{"compound": "indium chromium fluoride (In2Cr2F7)", "space_group": "Cmmm, no. 65", "method": "r²SCAN+U", "modulus of the chromium nuclear quadrupole coupling e²Qq/h [MHz]": 36.3, "max. NQR freq. (Cr) [MHz]": 18.9}
{"compound": "MgAg2ZnGa2", "space_group": "P21/m", "method": "DFT (r2SCAN)", "modulus of the zinc nuclear quadrupole coupling e²Qq/h [MHz]": 10.8, "max. NQR freq. (Zn) [MHz]": 2.94, "EFG V_zz (Ga) [×10²¹ V/m²]": 5.25, "Ga-site field-gradient asymmetry parameter": 0.53, "modulus of the gallium nuclear quadrupole coupling e²Qq/h [MHz]": 21.7, "max. NQR freq. (Ga) [MHz]": 11.4}
{"compound": "zirconium iron gallium germanide (Zr3Fe3GaGe2)", "space_group": "P-62m, no. 189", "method": "DFT (r2SCAN)", "modulus of the germanium nuclear quadrupole coupling e²Qq/h [MHz]": 9.44, "max. NQR freq. (Ge) [MHz]": 1.48}
{"compound": "Cs2NiPuO6", "space_group": "P-3m1", "method": "r²SCAN+U", "modulus of the nickel nuclear quadrupole coupling e²Qq/h [MHz]": 2.92, "max. NQR freq. (Ni) [MHz]": 1.46, "EFG V_zz (O) [×10²¹ V/m²]": 8.09, "O-site field-gradient asymmetry parameter": 0.62, "modulus of the oxygen nuclear quadrupole coupling e²Qq/h [MHz]": 5.01, "max. NQR freq. (O) [MHz]": 1.41}